compound & space group & system & functional & remark & result \\
\hline
Ca$_{4}$PS$_{2}$Cl & I4/mmm & - & DFT (r2SCAN) & - & volume 23.9 Å³/atom \\
Cu$_{3}$As$_{2}$O$_{8}$ & P$\bar{1}$ & uniaxially strained by -1.5% along [100] & DFT (r2SCAN) & not the ground state & largest spin moment on one atom 0.724 μB; energy relative to the unstrained cell 0.739 meV/atom; uniaxial stress, positive in tension -1.290 GPa \\
zinc tin trioxide & R32 & - & rigid-ion Morse (force field) & - & elastic constant C44 74.51 GPa; Poisson's ratio (Hill average) 0.296; longitudinal speed of sound in a polycrystal 6.140 km/s; transverse speed of sound in a polycrystal 3.306 km/s; elastic Debye temperature 492.0 K \\
Sc$_{2}$AgCu$_{2}$ & I4/mmm & - & vdW-DF & - & density of states within about 0.2 eV of the Fermi level 0.645 states/eV per atom \\